First-principles data

RhV₂C (space group P6₃/mmc, No. 194), (112̄0) face, 5.7 Å film by DFT (r2SCAN) -> work function φ 4.2 eV
Ni₂BaGe (space group P6₃/mmc, No. 194), (101̄0) face, 3.6 Å film by hybrid DFT (HSE06) -> work function φ 3.6 eV
NiCo (space group P6̄m2, No. 187), (112̄0) face, 3.7 Å film by PBEsol+SOC -> work function φ 4.6 eV
CaLaNiCu (space group Amm2), (010) surface, 3.9 Å film by MS0 -> work function φ 2.6 eV
AlGa₂Co₃ (space group P4/mmm, No. 123), (110) face, 6.0 Å film by DFT (r2SCAN) -> work function φ 4.9 eV
Ti4C2PSe (space group P-6m2), (11-20) surface, 6.4 Å film by SOGGA -> work function φ 4.3 eV
Y2AgSe (space group Cmcm), (110) surface, 11.7 Å film by optB86b-vdW -> work function φ 3.1 eV
IrRu₃Hf₄, (100) thin film, about 11 Å thick ({110} on the underlying cubic axes), with Fe for the outermost Ru by DFT (r2SCAN) (remark: doubtful) -> work function φ 4.3 eV
InMg₅ (space group Amm2, No. 38), (100) face, 8.1 Å film by HSE03 -> work function φ 3.5 eV
Mo3Cr4 (space group I4/mmm), (110) surface, 10.5 Å film by DFT-LDA -> work function φ 4.5 eV
ZnMo₂Ti₃, (101) thin film, about 9 Å thick ({310} on the underlying cubic axes), with Nb for the outermost Ti by DFT (r2SCAN) -> work function φ 3.6 eV
RuCoCu2Al6 (space group P3m1), (11-20) surface, 4.1 Å film by hybrid DFT (HSE06) -> work function φ 4.4 eV
MnAsSe₄ (space group C2/m, No. 12), nanosheet, 2 layers by hybrid DFT (HSE06) (remark: doubtful) -> work function φ 5.7 eV
Zr4AlAs (space group P4/mcc), (101) surface, 4.2 Å film by DFT (PBEsol) -> work function φ 3.9 eV
RuWV₄, (110) thin film, about 8 Å thick, with Os for the outermost Ru by DFT (PBEsol) -> work function φ 4.8 eV
W2N3 (space group P63/mmc), sheet, 3 layers by HSE12s -> work function φ 7.6 eV
Pd₁₁V (space group Cmmm, No. 65), (010) face, 11.6 Å film by DFT (r2SCAN) -> work function φ 4.9 eV
Ca2Ag, (10-10) film, about 7 Å thick, with Sr for the outermost Ca by optB86b-vdW -> work function φ 2.7 eV
ZrTa2Nb3 (space group P4/mmm), (110) surface, 4.7 Å film by DFT (PBEsol) -> work function φ 4.4 eV
SbSe₂, substitutional silicon on the antimony site (SiSb) in a sheet, 1 in 12 by DFT (PBEsol) -> work function φ 5.3 eV
PtVS₂Se₂ (space group C2/m, No. 12), nanosheet, 1 layer by r²SCAN+D3(BJ) -> work function φ 5.7 eV
Hf2CSb (space group R-3m), (11-20) surface, 6.8 Å film by DFT (PBEsol) -> work function φ 4.0 eV
SnRuVTi (space group F4̄3m, No. 216), (110) face, 4.4 Å film by vdW-DF-cx -> work function φ 3.9 eV
ReMoS₃Te (space group Pmn2₁, No. 31), nanosheet, 2 layers by MS-B86bl (remark: doubtful) -> work function φ 4.2 eV